{"formula": "Pt on Ir's site in amorphous Ir45Ta55", "case": "mean over sites", "xc": "RPBE on r2SCAN geometries", "remark": "not checked against measurements; a learned potential made the glass; only 2 sites gave a value; sites were chosen for an easy hop of the host's atom", "E_bind to an adjacent Ir vacancy (> 0 for attraction) [eV]": 0.06, "hopping barrier to a neighbouring vacant Ir site [eV]": 0.87}
{"formula": "Si on Ir's site in amorphous Ir45Ta55", "case": "mean over sites", "xc": "RPBE on r2SCAN geometries", "remark": "not checked against measurements; a learned potential made the glass; only 1 site gave a value; sites were chosen for an easy hop of the host's atom", "E_bind to an adjacent Ir vacancy (> 0 for attraction) [eV]": 0.18, "hopping barrier to a neighbouring vacant Ir site [eV]": 0.98}